Au7Rb3 in Cmmm
functional: PBEsol
magnetization M: 0.00 μB per atom

AlB2-type B2Y
functional: isotropic Eliashberg theory in r²SCAN
T_c (iso. Eliashberg, r2SCAN): 0.9 K

BeCuNb in Imma
functional: r2SCAN
formation energy: -0.10 eV per atom

NaO3Te in Ima2
functional: r2SCAN
magnetization M: 0.00 μB per atom